DFT results

With HSE06, we obtain for the hydrogen-lithium pair (H_{i}–Li_{Ga}) in wurtzite gallium(III) nitride (charge +1, spin 1, about Cs symmetry, nucleus: Ga with 4 N at 1.91 to 1.99 Å and 1 Li at 2.59 Å, 1.99 Å from the atom with the most spin, mean of 2 alike) (remark: the isotropic part lacks core polarization) a principal ⁶⁹Ga hyperfine value (smallest in size) of -47.1 MHz, a principal ⁶⁹Ga hyperfine value (middle in size) of -51.9 MHz and a principal ⁶⁹Ga hyperfine value (largest in size) of -52.3 MHz. With HSE06 ΔSCF on r2SCAN geometries, we obtain for Be on C's site next to Ge on C's site in C (space group Fd-3m) (charge 0, atom: Be with 6 C at 1.62 to 1.97 Å and 1 Ge at 1.98 Å, part of the defect) (remark: such values missed their lab check, which had only other elements; one k-point can split like atoms by about 0.3 eV) a core-level Be 1s binding-energy shift (relative to Be on C's site at charge -2) of 6.46 eV.